DFT results

With r2SCAN, we obtain for the (20-21) surface of BaCo2Al9 (P6/mmm) (no spin) an E_vac − EF of 4.1 eV.
With r²SCAN, for its lowest face, we obtain for CuLiO2 (Pnma) a surface energy of 0.38 J/m² and a surface ionization energy of 6.53 eV.
Calculations on CsTaW3Te2S6 (P63/mmc) with HSE06 yield a calculated Eg^dir of 1.62 eV.
Calculations on HoLiTe2 (Fd-3m) with r²SCAN+rVV10 yield a bulk modulus B0 of 38 GPa.
With r2SCAN, we obtain for ThAl2SrO6 (P4/mmm) a V/N of 11 Å^3/atom.
With r2SCAN, we obtain for NaCl-type GdTe a magnetic moment per atom of 0.0 μB/atom.
Calculations on Be5CN2 (I-4m2) with r2SCAN yield a shear modulus of 168 GPa and a modulus of elasticity in tension of 393 GPa.
With r2SCAN, we obtain for Hf7N (P63/mmc) a V/N of 20 Å^3/atom.
With r2SCAN, we obtain for Zn3CuMg2 (R-3m) (slab: large) a r2SCAN-calculated hydrogen adsorption energy ΔE_H of -0.20 eV, a *CH3 adsorption energy ΔE from r2SCAN of 0.69 eV and a r²SCAN adsorption energy difference ΔE_H − ΔE_CH3 of -0.89 eV.
With r2SCAN, we obtain for a (103)-oriented surface of BiNiLa3 (Pnma) (nonmagnetic calculation) a γ_surf of 0.8 J/m².
Calculations on ordered W0.75Mo0.25C (P-6m2) with r2SCAN yield a V/N of 10 Å^3/atom.
With RPBE, we obtain for a (001)-oriented surface of InNi2Sc2 (I41/amd) a RPBE E_ads(N2, molecular) of -0.94 eV.